DFT results

crystal & symmetry & system & functional & remark & result & observed \\
\hline
L10 CuPd & - & - & r2SCAN+rVV10 & doubtful & near-Fermi-level density of states (DOS, window half-width ≈ 0.4 eV) 1.036 states/eV per atom & - \\
WCaSe$_2$O$_2$ & I4$_1$, No. 80 & - & optB88-vdW & - & formation energy per atom -1.70 eV per atom & - \\
HfRu$_2$Ge$_2$ & I4/mmm, No. 139 & same cell size and shape as Co$_2$HfGe$_2$ & HSE06 hybrid DFT & - & calculated bandgap energy 0.00 eV & - \\
antiperovskite Sr$_3$NSb & Pm-3m, No. 221 & -1% equibiaxial strain in (001) & AM05 & - & V/N 27.0 Å³ per atom & - \\
Al$_3$InN$_4$ & Amm2, No. 38 & +1.5% equibiaxial strain in (001) & PBEsol+D3(BJ) & - & calculated smallest direct gap 1.880 eV & - \\
MgCaGe & P6$_3$/mmc, No. 194 & - & DFT (PBEsol) & - & elastic constant C$_{33}$ 45.53 GPa; elastic constant C$_{44}$ 44.24 GPa; intraband plasma frequency ω$_p$ (isotropic average) 2.589 eV; ħω_p,ab 2.629 eV; ω$_p$ ∥ c 2.505 eV; ρ × λ (directional average) 48.48 10⁻¹⁶ Ω m² & - \\
Ag & - & +1.5% biaxial strain in (110), no Poisson relaxation & HSE06 hybrid DFT & - & near-Fermi-level density of states (DOS, window half-width ≈ 0.2 eV) 0.238 states/eV per atom; ⟨v$_F$⟩ 16.06 10⁵ m/s & - \\
LiNCO & Cmcm, No. 63 & - & r2SCAN+D3(BJ) & - & ρ$_{calc}$ 1.921 g/cm³; avg. NN distance r$_{NN}$ 1.456 angstrom; a-axis length 3.126 angstrom; cell length b 10.10 angstrom; c lattice constant 5.362 angstrom & - \\
SnGe$_5$S$_2$Te$_4$ & Cm, No. 8 & +2% strain along the [100] axis, no transverse cell relaxation & r2SCAN meta-GGA & - & E$_{strain}$ 2.165 meV/atom; σ (uniaxial, tension positive) 1.223 GPa & - \\
Ba2PbF6 & Immm & -0.8% biaxial strain in the (010) plane & HSE06 hybrid DFT & - & calculated bandgap energy 6.38 eV & - \\
Ca$_4$Po$_3$S & Pm-3m, No. 221 & - & DFT (PBEsol) & - & V/N 31.0 Å³ per atom & - \\
Ni$_4$Co$_4$AsP$_3$ & I4mm, No. 107 & - & vdW-DF2 & - & formation energy per atom -0.25 eV per atom & - \\
BiAlKH & P3m1, No. 156 & - & r2SCAN meta-GGA & - & max. Γ phonon freq. (computed cell) 1602 cm-1 & - \\
Sc$_6$Zn$_2$O & Fm-3m, No. 225 & same cell size and shape as Mg$_2$Sc$_6$O & HSEsol & without LO-TO splitting & highest optical phonon frequency at Γ 366 cm-1 & - \\
AlGa$_2$ScN$_4$ & P-4m2, No. 115 & -1% equibiaxial strain in (110) & r2SCAN meta-GGA & - & V/N 11.8 Å³ per atom & - \\
Ni$_3$AgCu$_2$O$_6$ & C2/m, No. 12 & - & DFT (PBEsol) & - & ρ$_{calc}$ 7.266 g/cm³; avg. NN distance r$_{NN}$ 1.990 angstrom; a-axis length 5.136 angstrom; cell length b 8.576 angstrom; c lattice constant 5.624 angstrom; interaxial angle β in the conventional cell 110.7 degrees & - \\
HfCdN$_2$ & I-42d, No. 122 & same cell size and shape as ZnHfN$_2$ & DFT (PBEsol) & - & wavenumber of the lowest-lying optical phonon at the Brillouin zone centre (negative if imaginary) 61.81 cm-1; direction-averaged optical dielectric constant 6.974; mean long-wavelength refractive index 2.641; birefringence Δn (n$_e$ − n$_o$) 0.086 & - \\
TiGeO$_4$ & I-4m2, No. 119 & -1.2% equibiaxial strain in (001) & DFT (PBEsol) & - & a-axis length 3.657 angstrom; c lattice constant 9.826 angstrom; ρ$_{calc}$ 4.662 g/cm³; avg. NN distance r$_{NN}$ 1.894 angstrom; shortest center-to-vertex distance in the Ti coordination polyhedron 1.908 angstrom; longest Ti–X distance (X = first-shell neighbor) 2.020 angstrom & - \\
Al$_2$PSb & Pmc2$_1$, No. 26 & at a pressure of 4 GPa & DFT (PBEsol) & - & V/N 23.2 Å³ per atom & - \\
Zn$_3$AgRh$_2$ & P4/mmm, No. 123 & - & SevenNet-l3i5 (machine-learned potential) & - & elastic constant C$_{44}$ 47.47 GPa; ν$_H$ 0.415; polycrystalline P-wave velocity 4.191 km s⁻¹; speed of sound (shear waves, polycrystal) 1.600 km s⁻¹; Debye temperature Θ$_D$ from the average sound velocity 220.3 K & - \\
AlInHgTe$_4$ & I-4, No. 82 & - & SCAN & doubtful: it includes the strain energy of another functional's geometry & formation energy per atom -0.38 eV per atom & - \\
BiSbO$_4$ & Cm, No. 8 & - & r2SCAN meta-GGA & - & mean distance d$_{avg}$ of the 6 nearest atoms from the Sb site 1.979 angstrom & - \\
NaBaSF & P4/nmm & - & DFT-LDA & without LO-TO splitting & highest optical phonon frequency at Γ 330 cm-1 & - \\
FeTiO$_3$ & R3c, No. 161 & - & MS1 & doubtful: it includes the strain energy of another functional's geometry & formation energy per atom -2.34 eV per atom & FeTiO3 (ilmenite, R-3): formation enthalpy = -1233.3 kJ/mol (298 K) \\